First-principles data

GaP, Cd–H defect pair (Cd_Ga–Hᵢ), charge -1, spin 1/2, about C3v symmetry, nucleus: Ga with 4 P at 2.33 to 2.37 Å, 7.75 Å from the atom with the most spin, mean of 3 alike / HSE06 (remark: this charge is never the stable one) / atomic spin population (Voronoi partitioning) 0.009 electrons / spin-up minus spin-down s occupation in the atom's PAW sphere 0.003 electrons / spin-up minus spin-down p occupation in the atom's PAW sphere 0.003 electrons / d-projected spin magnetization within the atom's PAW sphere 0.002 electrons
alpha-cristobalite SiO₂ (101) surface carrying 4.9 × 10¹⁴ single silanols/cm², band of the antisymmetric Mo-Cl stretch of Cl bonded to Mo (one mode per cell) at the reacting site after the step O-H* + MoCl5 → O-MoCl4* + HCl, 1.6 nm² cell / r2SCAN+rVV10 (remark: such values missed their lab check in r2SCAN+rVV10; the product may have lower forms; less sure, as it couples to atoms that were held) / harmonic wavenumber 432 cm^-1 / harmonic wavenumber ν̃ of the deuterated analogue (D instead of H) 435 cm^-1
perovskite BaZrO3 with 1 In for Zr and 1 F for O in 8 formula units, lowest arrangement found, stress-free, space group Pm, pseudocubic axes a ≤ b ≤ c / PBEsol (remark: not checked against measurements; its symmetry isn't settled; includes local shifts around the defects) / polar displacement parallel to a averaged over zirconium sites 0.001 Å / average b-axis polar displacement of zirconium atoms 0.000 Å / average polar shift of Zr in the c direction 0.021 Å
clean GaAs(110), C atom (bonded to H and 2 C; C-C 1.38 to 1.41 Å) of intact adsorbed Pt(MeCp)Me3, coverage 0.74 per nm² / r2SCAN ΔSCF on r2SCAN+rVV10 geometries (remark: its lab check passed, but had no case like this; partly dissociated, with a bond stretched by over 18%) / C 1s binding energy (referenced to the vacuum level of the adsorbate-free surface, calibrated to one measured line) 288.83 eV
the reactant complex of the gas-phase protolysis Ga(CH3)3 + CH3CH(CH3)OH → Ga(CH3CH(CH3)O)(CH3)2 + CH4, singlet / ωB97X-D3(BJ) / Ga–C distance (bond broken in the reaction) 1.99 Å / MBO(Ga–C) for the bond broken during the reaction 1.00 / H–O distance (bond broken in the reaction) 0.97 Å / MBO(H–O) for the bond broken during the reaction 0.94 / r_Ga–O (bond formed during the reaction) 2.20 Å / MBO(Ga–O) for the bond formed during the reaction 0.27
TiN (No. 225), vacancy-assisted Rh migration, on Ti's site, paired with a vacancy of Ti, rich limits set by the pure elements or spontaneous vacancies, ignoring other compounds / PBEsol on r2SCAN geometries (remark: the same calculation in r2SCAN missed its lab check; diffusion in real samples may be far faster) / activation energy of diffusion with equilibrium vacancies, Ti-rich 5.20 eV / activation energy of diffusion with equilibrium vacancies, N-rich 2.66 eV
the reaction Al(CH3)3* → Al(CH3)2* + CH3* on Al-terminated γ-TiAl(110) precovered with 8.8 Cl per nm², 1.37 nm² cell / RPBE//rev-vdW-DF2 (remark: the layer has a lower arrangement that the search missed; the surface itself rearranges; counts from the reactant's rearranged layer; the search may have missed a lower arrangement of the layer; may include a further rebuilding of the surface; the layer is metastable; any barrier to entering the layer is left out) / TS energy vs. gas-phase reactant 0.78 eV
amorphous In-Ga-Zn oxide (In:Ga:Zn = 2:1:2), Zn atom (bonded to 4 O; 2.75 Å from the defect) at an O vacancy (charge +2; the missing O was bonded to 3 In and 1 Zn; nearest metals Zn at 2.0 Å, In at 2.2 Å, In at 2.6 Å, Zn at 2.8 Å and In at 3.2 Å) / r2SCAN (remark: such values missed their lab check; a learned potential made the glass) / ⁶⁷Zn quadrupolar coupling constant C_Q -26.5 MHz / EFG asymmetry parameter η 0.80
OH/H-terminated AlN(101̄0), with one OH per surface Al and one H per surface N, reaction O-H* + InMe3 → O-InMe2* + CH4 (first ligand exchange), 0.93 nm² cell / transition-state theory on HSE06-D3(BJ)//r2SCAN+rVV10 (remark: r2SCAN+rVV10 missed its lab check on barriers) / log10 k (s⁻¹) for barrier crossing from the adsorbed state, 400 °C 8.7
HBr/graphite(0001), coverage 0.77 per nm², intact / rev-vdW-DF2//r2SCAN+rVV10 (remark: not checked against measurements) / adsorption energy, defined as E(adsorbate/surface) − E(surface) − E(free adsorbate) -0.18 eV
ZrSiO₄ (No. 141), vacancy–H defect pair (V_O–Hᵢ), charge 0, spin 1/2, about Cs symmetry, nucleus: Si with 1 H at 1.47 Å and 3 O at 1.61 to 1.62 Å, 3.2 Å from the atom with the most spin / DD-PBE0 on HSE06 geometries (remark: this charge is never the stable one) / atomic spin population (Voronoi partitioning) 0.038 electrons
amorphous In-Zn oxide (In:Zn = 5:1), O atom (neighbours In at 2.10 Å (which has 5 O), In at 2.17 Å (6 O), In at 2.24 Å (6 O), In at 2.26 Å (6 O)), defect-free, quenched sample 4, 1 eV broadening, energy scale calibrated to ZnO's measured peak / r2SCAN with a full core hole (remark: such values missed their lab check; a learned potential made the glass) / O K-edge absorption threshold (taken at a cross-section of 0.25 Mb) 531.49 eV / center of mass of the O K-edge XAS spectrum between 528 and 548 eV 538.22 eV / O K-edge XAS peak position (1st of 4 peaks) 533.4 eV / hν at the 2nd of 4 O K-edge absorption maxima 536.2 eV / energy of the 3rd of 4 peaks in the O K-edge XAS spectrum 538.7 eV / 4th peak energy in O K-XANES (of 4 peaks) 541.5 eV
Ni(iPr-amd) adsorbed on Ni/Si-terminated NiSi(010) (axes b < a < c), iPr-amd: N,N'-diisopropylacetamidinate / rev-vdW-DF2 / largest C-N bond length inside the adsorbate 1.51 Å
In on Si's site near the interface of amorphous SiO2 on amorphous InGaZnO4, 0.3 Å into the amorphous SiO2 from interface 2, at a site bonded to 4 O / HSE06 (remark: one site in one model; shallow levels aren't counted) / lowest-formation-energy charge state with the Fermi level at the valence band edge of amorphous InGaZnO₄ 1 e / stable charge q with the Fermi energy at the amorphous InGaZnO₄ conduction-band edge -1 e
the reaction HfCpCl3* → HfCpCl2* + Cl* on Hf/N-terminated HfN(100) / RPBE//rev-vdW-DF2 (remark: this method puts whole depositions too far uphill) / reaction energy E_rxn, non-interacting separate adsorbates -0.37 eV
hydroxylated α-Al2O3(0001), with 15.3 bridging OH per nm², reaction O-H* + Sb(NMe2)3 → O-Sb(NMe2)2* + HNMe2 (first ligand exchange), 1.37 nm² cell / RPBE//r2SCAN+rVV10 (remark: not checked against measurements) / E_ads before reaction (negative = bound) 0.51 eV / reaction energy after desorption of the gaseous product, relative to the separated reactants 0.18 eV / E(separated products, best site found) − E(separated reactants) 0.02 eV / reaction energy to the adsorbed product state, referenced to the separated reactants, before desorption 1.27 eV
amorphous oxide of In and Ga in the atomic ratio 1:2, O atom (neighbours In at 2.10 Å (which has 5 O), In at 2.15 Å (5 O), In at 2.16 Å (6 O); 2.56 Å from the defect) at interstitial H (charge -1; as H on metal; nearest metals In at 1.8 Å, Ga at 2.3 Å, Ga at 2.5 Å, In at 3.0 Å and In at 3.1 Å) / LAK on r2SCAN geometries (remark: such values missed their lab check; a learned potential made the glass; usually not the lowest form at this charge) / nuclear quadrupole coupling constant C_Q of ¹⁷O 5.01 MHz / EFG asymmetry parameter η 0.44
HfO₂ (No. 29), Ti–Y defect pair (Ti_Hf–Y_Hf), charge 0, spin 1/2, about C1 symmetry, nucleus: Hf with 7 O at 2.08 to 2.20 Å, 2.13 Å from the atom with the most spin / r2SCAN on HSE06 geometries (remark: hardly checked against measurements for such a metal; a lower, rearranged state exists; the electron may be partly the host's own; the isotropic part lacks core polarization) / isotropic hyperfine coupling constant of ¹⁷⁷Hf -17.2 MHz / axial part (A∥ − A_iso)/2 of the ¹⁷⁷Hf hyperfine tensor -0.47 MHz
amorphous InGaZnO₄ surface with 6.9 OH groups per nm², band of the rock of SiH2 bonded to two O (mixed with the skeletal bend at SiH2 bonded to two O; one mode per cell) at the reacting site after the step O-SiH2(NEt2)* + H2O → O-SiH2(OH)* + HNEt2 (earlier: SiH2(NEt2)2 binds at O-H and loses NEt2 as HNEt2), 1.2 nm² cell / r2SCAN+rVV10 (remark: such values missed their lab check in r2SCAN+rVV10; one small patch, and a learned potential made the glass; the product may have lower forms) / harmonic wavenumber 739 cm^-1 / harmonic wavenumber ν̃ of the deuterated analogue (D instead of H) 610 cm^-1
cyclo-CH₂CH₂CH₂CH₂CH₂CH₂CH₂CH adsorbed on Pt(111) / rev-vdW-DF2 / nearest-neighbour C_ads–Pt_surf distance 2.12 Å / longest carbon-carbon bond length in the adsorbate 1.55 Å
the gas-phase dissociative ionization e⁻ + SiH(NMe2)3 → SiH(NMe2)2 + NMe2⁺ (rearranged) + 2 e⁻ / CCSD(T)//ωB97X-D3(BJ) (remark: not checked against measurements) / thermodynamic energy threshold E_thr at 0 K 9.93 eV
Ru(101̄0) + 1.1 Cl nm⁻² (terrace), etch step *RuO2 + *Cl → RuO2Cl(g) (the Ru is an adatom, and takes Cl from the terrace), 0.92 nm² cell / rev-vdW-DF2//r2SCAN+rVV10 (remark: not checked against measurements; its electronic state is in doubt; r2SCAN+rVV10's magnetism here may be an artefact) / activation energy barrier 0.53 eV / barrier for the reverse step, starting from the adsorbed products 0.06 eV
Si–N bond cleavage by F⁻ in the silicon nitride cluster model Si(OH)₃-NHSiH₃ in aqueous solution, 2 further explicit waters, etchant at 1 mol/L, associative path / LC-ωPBE-D3(BJ)/SMD//B3LYP-D4 (remark: this method missed its lab check; ωB97M-V's Si-N barriers are far below those from measured etch rates) / ΔG‡ at 25 °C (maximum rise in G from the reactants or any prior minimum) 55.2 kJ/mol / log10 k (Eyring, per bond, k in s⁻¹, 25 °C, 1 M etchant) 3.1
reaction SiHCl3* → SiCl3* + H* on Si-terminated PtSi(011) (axes b < a < c) precovered with 3.8 CH2CHCH2 per nm², 1.58 nm² cell / RPBE//rev-vdW-DF2 (remark: the barrier may be too high, as the path starts above the reactants' lowest state; it binds differently on the clean surface) / ΔE_TS relative to the clean surface (gas-phase reference for both) 1.06 eV
CdTe (No. 216), interstitial Na at the Te core of the Frank partial of interstitial type, Burgers vector 1/3⟨111⟩, line along ⟨110⟩, fault plane (111), lowest core structure found, one defect per 18.5 Å of line / HSE06 on r2SCAN geometries (remark: not checked against measurements) / most stable charge state at the dislocation core with the Fermi level at mid-gap 1 e / equilibrium charge state q in the bulk for E_F = E_VBM + E_g/2 1 e
otherwise H-terminated 3C-SiC(001)-(2×1) surface, reaction SiH3* + H* → SiH2* + H2(g) (elimination from an adsorbed fragment; the group's H leaves with the other site's H) at the two atoms of one dimer (Si-SiH3 and Si-H), 1.52 nm² cell / r2SCAN+rVV10 / ΔZPE‡ -0.11 eV
aqueous cleavage of the Ge-Ge bond of GeH2-Ge on an edge of a ten-atom cage cut from germanium and capped with H, as on a (100) face (a cluster model of germanium) by F⁻, 3 further explicit waters, etchant at 1 mol/L, direct path with no adduct / PBE0-D3(BJ)/SMD//B3LYP-D4 (remark: this method missed its lab check; no saddle was found, so a constrained structure stands in for it) / Gibbs energy at 25 °C of transition state 1 (Ge–F formation with Ge–Ge scission) with respect to the infinitely separated reactants 144.8 kJ/mol / Gibbs free energy of TS2 (Ge–O bond formation) relative to the separated reactants at 25 °C 144.0 kJ/mol
HfS₂ (P-3m1) with Cl replacing 2.08% of the S atoms, i.e. 6.2×10²⁰ Cl atoms per cm³, bulk layered crystal, periodic array of neutral dopants, at the undoped r2SCAN+rVV10 lattice, no spin-orbit coupling / r2SCAN on r2SCAN+rVV10 geometries (remark: the same calculation in HSE06 missed its lab check) / electron effective mass from the plasma frequency (undoped host, rigid bands, same n) 0.698 m_0 / unscreened plasma energy of the undoped host in the rigid-band approximation at the same electron concentration 1.11 eV
reactant-side complex (gas-phase protolysis, HfCl₄ + CH₃CH₂OH → Hf(CH₃CH₂O)Cl₃ + HCl), singlet / ωB97X-D3(BJ) / r_H–Cl (bond formed during the reaction) 2.64 Å / MBO(H–Cl) for the bond formed during the reaction 0.02
reaction Rh(MeCp)(chd)* → Rh(cyclo[CH2CHCHCHCHCH])(MeCp)* + H* on Rh(211) precovered with 7.9 NH per nm², 1.78 nm² cell, chd: 1,3-cyclohexadiene / optB88-vdW//rev-vdW-DF2 (remark: the same calculation in rev-vdW-DF2 missed its lab check on clean surfaces' barriers; the barrier may be too low, as DFT didn't follow the whole path; it binds differently on the clean surface; the clean surface's value is doubtful) / ΔE_TS relative to the clean surface (gas-phase reference for both) 3.89 eV
SiOₓ glass (x = 1.75, simulated as Si₄₀O₇₀), reaction Si-Si + HBr → Si-Br + H-Si of one molecule with one Si-Si bond, at one 2.38 Å bond picked as typical, with the attacked Si bonded to 3 O and 1 Si, and the leaving Si to 3 O and 1 Si at angles of 107°, 108° and 118° to the bond, at the transition state / r2SCAN+rVV10 (remark: the glass is a bond-switching model; other bonds change too) / ν_imag (rest of the glass frozen) 755 cm^-1 / Si–Si distance between the attacked center and the leaving atom 2.73 Å / Si(attacked)–Br(molecule) distance 2.89 Å / r(Br_mol···H_transferred) 1.89 Å / Si(leaving)–H(transferred) distance 1.91 Å
hexagonal La2O3 (P-3m1), Cr on La's site, charge -1, spin 2, about C1 symmetry, nucleus: La with 7 O at 2.34 to 2.77 Å, 4.03 Å from the atom with the most spin / r2SCAN on HSE06 geometries / atomic spin population (Voronoi partitioning) 0.006 electrons